{"formula": "ZrN", "sg": "Fm-3m", "case": "in shear on (001) along [100], other stresses relaxed", "xc": "r²SCAN", "relative volume change at 21% shear strain [%]": 0.4, "relative volume change at 24.5% shear strain [%]": 0.8, "relative volume change at 28% shear strain [%]": 1.6, "relative volume change at 30.4% shear strain [%]": 2.4, "relative volume change at 31.5% shear strain [%]": 3.0, "relative volume change at 33.2% shear strain [%]": 4.0}
{"formula": "β-Si3N4", "case": "Pd_{Si} center, charge -1, spin 3/2, about Cs symmetry, nucleus: N with 2 Si at 1.68 Å and 1 Pd at 2.03 Å, 2.03 Å from the atom with the most spin", "xc": "HSE", "remark": "the ground state is unsure", "Np↑ − Np↓ in the atom's PAW sphere [electrons]": 0.165}
{"formula": "α-cristobalite SiO2(101) with 4.9 single silanols per nm²", "case": "loss peak (mostly the O-H stretch of weakly hydrogen-bonded OH bonded to Si; the higher in wavenumber of 2 such) in the infrared difference spectrum (after less before, reacting groups only, field normal to the surface, 20 cm-1 line width) of the step O-HfCl3* + Me2NNH2 → O-HfCl2(NHNMe2)* + HCl (earlier: HfCl4 binds at O-H and loses Cl as HCl), 1.6 nm² cell", "xc": "r2SCAN+rVV10", "remark": "not checked against measurements; the product may have lower forms", "IR intensity loss per cell (equivalent single line of the same peak height) [km/mol]": 75}
{"formula": "pristine TiN(100)", "case": "ordered monolayer of the phosphonic acid C11H23O3P (R-PO(OH)2 → RPO3H* + ½ H2, R = undec-10-enyl)", "xc": "r2SCAN+rVV10 on rev-vdW-DF2 geometries", "remark": "not checked against measurements; a small difference, which magnifies errors", "differential reaction energy per molecule from 3.20 to 3.74 molecules/nm² (negative = favorable) [eV]": -4.9, "differential reaction energy per molecule from 3.74 to 4.48 molecules/nm² (negative = favorable) [eV]": -3.9}